Simulation summary

Task: estimate the r2SCAN result for an O vacancy with added F near the interface of SiO2 on Si0.75Ge0.25(001) strained to Si (1.8 Å from interface 1 on the amorphous SiO2 side) (remark: one site in one model; its depth differs with its charge; not checked against measurements).
Answer: binding energy (positive if bound) relative to interstitial F 5.3 Å into the amorphous SiO2 (Fermi level at the VBM of Si0.75Ge0.25) 1.57 eV